Calculated properties

Calculations on Sc$_{6}$PbB$_{10}$Bi (P3m1) with r2SCAN+rVV10 yield a magnetization M of 0.00 μ_B/atom.
Calculations on KSrRh3PtBi4 (Pm) with r2SCAN+rVV10 yield an E$_{form}$ of -0.36 eV atom⁻¹.
Calculations on ScZr2C3 (C2/m) with DFT (r2SCAN) yield a magnetization M of 0.00 μ_B/atom.
With hybrid DFT (HSE06), we obtain for Cu3VTe2S2 (Cmm2) a calculated smallest valence-to-conduction band separation at the same k-point of 1.57 eV and a calculated band gap with SOC of 1.16 eV.